Computed values

TlRbK2Cl4 (space group P2/m) was studied in HSE06+BSE, where its ground-state direct-exciton binding energy equals 1.126 eV, its E_opt (first bright exciton) equals 4.089 eV, its absorption edge at α = 10 μm⁻¹ equals 3.952 eV, its reflectivity R(λ = 589 nm) equals 9.445 % and its refractive index n (λ = 589 nm) equals 1.887.